| Formula | Case | Method | Remark | E_vac − E_CBM [eV] |
|---|---|---|---|---|
| GeSnI4 | sheet, -0.75% biaxial strain in its plane | PBEsol+D3 | - | 3.75 |
| InGaSe2 | sheet, +1.5% biaxial strain in its plane | GGA-PBE | doubtful | 4.79 |
| HfO2 | two-dimensional crystal, biaxial in-plane strain ε = +1.2% | GGA-PBEsol | - | 3.00 |
| PtS2 | two-dimensional crystal | GGA-PBEsol | - | 4.58 |
| GeSnS2Se2 | two-dimensional crystal, biaxial in-plane strain ε = +2.4% | GGA-PBE | - | 5.72 |
| MoSe2 | two-dimensional crystal, uniaxial strain of +0.5% in the sheet plane, transverse to the shortest primitive vector | GGA-PBEsol | - | 3.82 |
| GeS | two-dimensional crystal | DFT-LDA | - | 4.70 |
| PbBi2Se4 | sheet | r²SCAN | - | 4.98 |
| Al4Se3S | two-dimensional crystal | GGA-PBEsol | - | 4.12 |
| H4MgCdO4 | sheet, +2% biaxial strain in its plane | r²SCAN | - | 1.29 |
| SnGeSe2 | sheet, +4% biaxial strain in its plane | GGA-PBEsol | doubtful | 3.86 |
| MoS3 | two-dimensional crystal | LAK | - | 5.47 |
| NaNbCl6 | two-dimensional crystal, biaxial in-plane strain ε = -3% | GGA-PBE | - | 5.33 |
| AgBiCl4 | two-dimensional crystal, lattice parameters set to NaBiCl4 values | HSEsol | - | 4.50 |
| AgBP2S6 | two-dimensional crystal | GGA-PBEsol | - | 4.56 |
| BiSb3Se2Te4 | two-dimensional crystal, uniaxial strain of -0.8% in the sheet plane, transverse to the shortest primitive vector | r²SCAN+rVV10 | - | 4.20 |